We ran SevenNet-l3i5 (machine-learned potential) on monoclinic TiMo<sub>2</sub>CN<sub>2</sub> (#8) and found that its volume is 10 Å³ per atom.
When orthorhombic ordered Cd<sub>0.5</sub>Hg<sub>0.25</sub>Mg<sub>0.25</sub>S (#25) is calculated with PET-OMat-S (machine-learned potential), the volume is 26 Å³ per atom.
We ran DFT (LDA) on orthorhombic AlBN<sub>2</sub> (#26) and found that its volume is 8 Å³ per atom.
When cubic BeAlB (#216) is calculated with DFT (r2SCAN), the volume is 10 Å³ per atom.
When chalcopyrite ZnSiN<sub>2</sub> is calculated with DFT (PBEsol), the volume is 10 Å³ per atom.
When stannite Cu<sub>2</sub>HgSnS<sub>4</sub> is calculated with DFT (r2SCAN), the volume is 21 Å³ per atom.
When triclinic ZnTlAlS<sub>3</sub>Te (#1) is calculated with r²SCAN+rVV10, the volume is 25 Å³ per atom.
We ran PET-MAD-S 1.6 (machine-learned potential) on rhombohedral Cs<sub>2</sub>RbRhF<sub>6</sub> (#148) (remark: doubtful) and found that its volume is 20 Å³ per atom.